DFT results

DFT-PBEsol gives MgHg2 in I4/mmm a net moment of 0.00 μB/atom.

DFT-r2SCAN gives Y3CuGe3 in Imm2 an energy of formation of -0.82 eV/atom.